* cyclo[CH(SiH3)CHCHCHCH] ring on Ni/Si-terminated NiSi(010) with lattice constants b < a < c: rev-vdW-DF2 (remark: this method missed its lab check on binding energies) harmonic free energy of adsorption at 10 Pa (200 °C) -1.14 eV, harmonic free energy of adsorption at 10 Pa (300 °C) -0.81 eV, harmonic free energy of adsorption at 10 Pa (400 °C) -0.49 eV
* F at the (11-23)[1-100] symmetric tilt grain boundary in hcp Ru, one solute atom per 0.83 nm²: PBEsol (remark: the same calculation in r2SCAN missed its lab check) segregation energy from a substitutional site in bulk Ru (negative if bound) (most stable site) -2.08 eV
* I transfer to the surface (SiH2I2* → SiH2I* + I*) on the Si-terminated (112) slab of tetragonal MoSi2 with a preadsorbed F layer of 14.5 atoms nm⁻², 1.24 nm² surface supercell: harmonic transition-state theory on r2SCAN+rVV10//rev-vdW-DF2 (remark: the same calculation in rev-vdW-DF2 missed its lab check on clean surfaces' barriers; the surface itself rearranges; an adsorbed state may be short-lived; the layer has a lower arrangement that the search missed; the layer rearranges into a higher form than its reference, and a lower one may exist; may include a further rebuilding of the surface; only an estimate, as no saddle converged) log10 of the forward rate constant in s⁻¹ (200 °C) -42.7, log10 of the forward rate constant in s⁻¹ (300 °C) -33.2, log10 of the forward rate constant in s⁻¹ (400 °C) -26.5
* zinc blende ZnSe in F-43m, substitutional As impurity at the Se site, charge state -1, free-carrier scattering neglected, defect concentration 1 × 10²⁰ cm⁻³, T = 300 K, RTA: PBEsol (partly with r2SCAN force constants) + T-matrix and Boltzmann transport (remark: the same calculation in r2SCAN missed its lab check on dopants that give free carriers; the defect's scattering is probably a little low; the change in the bonds probably reaches beyond the atoms calculated) phonon frequency (below which 50% of the heat is carried) 1.2 THz, phonon mean free path (below which 50% of the heat is carried) 190 nm